Simulation summary

r²SCAN run on Re2Os2IrAl5 [P4mm] finished: E_f = -0.58 eV atom⁻¹
PET-OMat, Reuss's bound at 300 K, on a structure that the potential relaxed and DFT didn't run on tetragonal Cr2ReO6 [P42/mnm, no. 136] finished: bulk modulus in the Reuss approximation at room temperature computed with a machine-learned force field = 191.4 GPa
r²SCAN run on cubic Rh2CrSn [Fm-3m, no. 225] finished: largest atom-resolved magnetic moment = 3.25 μ_B, net magnetization = 0.78 T, spin polarization ratio at the Fermi energy (absolute value) = 84 %, ferromagnetic stabilization energy relative to the lowest competing magnetic order = 39 meV per magnetic atom
r²SCAN run on tetragonal Ti7Mo2Al3 [I4/mmm, no. 139] finished: volumetric mass density = 5.18 g cm⁻³, energy relative to competing phases = 25 meV/atom, crystal binding energy relative to isolated atoms = 4.88 eV atom⁻¹, density of states at the Fermi energy = 0.61 per eV per atom
r2SCAN+U run on monoclinic Fe11O16 [C2, no. 5] finished: largest atom-resolved magnetic moment = 3.99 μ_B
HSEsol run on trigonal LiBiSe2 [P3m1, no. 156] finished: E_f = -0.77 eV atom⁻¹
r²SCAN run on CeTh [P4/nmm] finished: shear modulus μ = 31.6 GPa, modulus of elasticity in tension = 61 GPa
HSE run on AlNbSe4Br4 [P-1] finished: theoretical direct band gap = 0.53 eV